Calculated properties

Within r2SCAN meta-GGA, tetragonal In5Ru4Fe (P4/mmm, #123) is found to have a net spin moment of 0.26 μ_B/atom.
orthorhombic PtGeS (Pca2_1, #29) was studied in r2SCAN meta-GGA, where its bulk modulus K equals 148 GPa.